We ran DFT-HSE06 on In_As in the vicinity of the HfO2/InAs(001) (In-terminated) interface (interface 1 (HfO2 on the upper cation-terminated (001) face of InAs), 8.2 Å into InAs, bonded to 4 In) (remark: one site in one model; one charge is only metastable; this method missed its lab check) and found that its vertical charge transition level above the InAs VBM (charge -1 → -2) is 1.14 eV, its Franck-Condon shift in the final state of the -1 → -2 charge transition is 0.27 eV, its vertical charge transition level above the InAs VBM (charge -2 → -1) is 0.64 eV, its Franck-Condon shift in the final state of the -2 → -1 charge transition is 0.24 eV and its ΔQ = (Σ m_i ΔR_i²)^½ between charge states -1 and -2 is 3.9 amu^½ Å.